Simulation summary

[LDA] Cr3MnSe8 (R-3m, No. 166): DOS within ~0.4 eV of E_F = 0.575 states/eV per atom, spin polarization P close to the Fermi level = 63.69 %, largest single-site spin moment (m_max) = 2.907 μB
[PBEsol] PdCo6Au2In3 (P3m1): DOS within ~0.4 eV of E_F = 1.150 states/eV per atom, spin polarization P close to the Fermi level = -64.76 %, largest single-site spin moment (m_max) = 1.853 μB
[LDA] MnCo2Ni9 (P4/mmm, No. 123): DOS within ~0.4 eV of E_F = 1.274 states/eV per atom, spin polarization P close to the Fermi level = -53.33 %, largest single-site spin moment (m_max) = 2.995 μB
[PBEsol+SOC] HfWO4 (P-421m): DOS within ~0.4 eV of E_F = 0.354 states/eV per atom
[PBEsol] cuprous hexafluoroantimonate (R-3, No. 148): DOS within ~0.4 eV of E_F = 0.342 states/eV per atom, spin polarization P close to the Fermi level = -19.06 %, largest single-site spin moment (m_max) = 0.108 μB
[r2SCAN] Ge3Si4C5 (P3m1, No. 156): DOS within ~0.4 eV of E_F = 0.159 states/eV per atom
[PBEsol] ZrNbCAs (P3m1, No. 156): DOS within ~0.4 eV of E_F = 0.321 states/eV per atom
[r2SCAN] CsMnFeO6 (P-31m, No. 162) (remark: not the ground state): DOS within ~0.4 eV of E_F = 0.402 states/eV per atom, spin polarization P close to the Fermi level = 73.57 %, largest single-site spin moment (m_max) = 2.345 μB
[rVV10] NbVS2Se2 (P-3m1), spins alternating (0001) planes: DOS within ~0.4 eV of E_F = 0.622 states/eV per atom, largest single-site spin moment (m_max) = 0.788 μB, total energy referenced to the ferromagnetically initialised calculation = -3.87 meV per V atom
[PBEsol] Ni3Fe2Co3 (Pm, No. 6) (remark: doubtful: the run may have ended in a false, metastable or unconverged electronic or spin state): DOS within ~0.4 eV of E_F = 1.457 states/eV per atom, spin polarization P close to the Fermi level = -16.16 %, largest single-site spin moment (m_max) = 1.944 μB
[WC] Cu2HgGeS4 (Ama2, No. 40): DOS within ~0.4 eV of E_F = 0.352 states/eV per atom
[optB86b-vdW] TiNi5 (P63/mmc, No. 194): DOS within ~0.4 eV of E_F = 1.291 states/eV per atom
[HISS] RhSn4 (P3121), at 1 GPa: DOS within ~0.4 eV of E_F = 0.227 states/eV per atom
[rev-vdW-DF2] Hf3Ti2Se7Te3 (P3m1, No. 156): DOS within ~0.4 eV of E_F = 0.349 states/eV per atom
[PBEsol] dicobalt arsenide (I4/mmm, No. 139) (remark: doubtful): DOS within ~0.4 eV of E_F = 0.865 states/eV per atom
[MVS] triiron boride (I-42m, No. 121), under biaxial strain of -2.4% in the (100) plane: DOS within ~0.4 eV of E_F = 0.528 states/eV per atom, spin polarization P close to the Fermi level = -34.84 %, largest single-site spin moment (m_max) = 2.502 μB
[LDA] MnCoP2 (P4/mmm), at 6 GPa: DOS within ~0.4 eV of E_F = 0.804 states/eV per atom
[PBEsol] La3TiAl2O9 (P-3m1), -3% biaxial strain in the (11-20) plane: DOS within ~0.4 eV of E_F = 0.262 states/eV per atom, spin polarization P close to the Fermi level = 37.70 %, largest single-site spin moment (m_max) = 0.471 μB, E(ε) − E(0) = 21.28 meV atom⁻¹, mean in-plane normal stress in the tension-positive convention = -11.20 GPa
[PBEsol] CrPt2Cd (P4/mmm, No. 123), +1.2% [110] uniaxial strain: DOS within ~0.4 eV of E_F = 0.711 states/eV per atom, largest single-site spin moment (m_max) = 2.106 μB, E(ε) − E(0) = 1.257 meV atom⁻¹, σ (uniaxial, tension positive) = 2.187 GPa
[PBEsol] NbSn2 (Fddd, No. 70), under biaxial strain of +1.6% in the (001) plane: DOS within ~0.4 eV of E_F = 0.535 states/eV per atom, E(ε) − E(0) = 7.002 meV atom⁻¹, mean in-plane normal stress in the tension-positive convention = 3.221 GPa
[r2SCAN] La2RhPdB2N2 (C2): DOS within ~0.4 eV of E_F = 0.292 states/eV per atom, E − E(P-4m2 ordering) = -6.727 meV atom⁻¹
[PBEsol] Co2Cu7Sn3 (P3m1, No. 156): DOS within ~0.4 eV of E_F = 0.544 states/eV per atom, spin polarization P close to the Fermi level = -22.59 %, largest single-site spin moment (m_max) = 0.629 μB
[rev-vdW-DF2] Zr2V2SSe7 (P3m1): DOS within ~0.4 eV of E_F = 0.490 states/eV per atom, spin polarization P close to the Fermi level = -12.96 %, largest single-site spin moment (m_max) = 0.975 μB
[PBEsol] Mn3FeCo2Ni6 (Pmm2), -1% biaxial strain in the (001) plane: DOS within ~0.4 eV of E_F = 1.222 states/eV per atom, spin polarization P close to the Fermi level = 17.20 %, largest single-site spin moment (m_max) = 2.690 μB, E(ε) − E(0) = 3.097 meV atom⁻¹, mean in-plane normal stress in the tension-positive convention = -4.701 GPa
[r2SCAN] MnIr7 (I4/mmm, No. 139): DOS within ~0.4 eV of E_F = 0.906 states/eV per atom, largest single-site spin moment (m_max) = 3.688 μB
[PBEsol] V2Ti3Si4 (P21/c, No. 14), under biaxial strain of +0.75% in the (001) plane: DOS within ~0.4 eV of E_F = 0.538 states/eV per atom, E(ε) − E(0) = 1.798 meV atom⁻¹, mean in-plane normal stress in the tension-positive convention = 2.692 GPa
[HSE06] CoRuZrSi2 (F222): DOS within ~0.4 eV of E_F = 0.311 states/eV per atom
[HISS] Fe7InCN (P4/nmm) (remark: doubtful: the cells may be in different spin or electronic states, so their differences needn't come from the stated change): DOS within ~0.4 eV of E_F = 0.190 states/eV per atom, spin polarization P close to the Fermi level = -43.70 %, largest single-site spin moment (m_max) = 3.247 μB
[r2SCAN] VTeS (P2/m, No. 10), spins antiparallel between neighbouring (010) planes: DOS within ~0.4 eV of E_F = 0.585 states/eV per atom, spin polarization P close to the Fermi level = 3.25 %, largest single-site spin moment (m_max) = 1.252 μB
[PBEsol] Ir2CoPdSi2 (P3m1, No. 156), under biaxial strain of -2% in the (0001) plane: DOS within ~0.4 eV of E_F = 0.636 states/eV per atom, spin polarization P close to the Fermi level = -26.99 %, largest single-site spin moment (m_max) = 1.173 μB, E(ε) − E(0) = 13.34 meV atom⁻¹, mean in-plane normal stress in the tension-positive convention = -8.125 GPa
[HSEsol] Ti7P3 (P63mc, No. 186): DOS within ~0.4 eV of E_F = 0.606 states/eV per atom
[r2SCAN+D3(BJ)] ZrMo3S5Te3 (P3m1, No. 156): DOS within ~0.4 eV of E_F = 0.206 states/eV per atom, spin polarization P close to the Fermi level = 25.32 %, largest single-site spin moment (m_max) = 0.395 μB